r2SCAN predicts that S diffusion along the Σ17 (410)[001] symmetric tilt grain boundary in fcc Cu (remark: this method missed its lab check) has an E_segr vs the solute in its ground-state site in bulk Cu (<0 = bound) of -1.04 eV.
r2SCAN predicts that diffusive transport of bismuth along the Cu(111)/TiN(111) coincidence interface (TiN terminated by N) (periodic interface cell with 4:3 surface cells, 30° between the lattices, TiN strain -2.4% × -2.4%) (remark: this method missed its lab check; an idealized interface) has an E_segr vs the solute in its ground-state site in bulk Cu (<0 = bound) of -0.21 eV.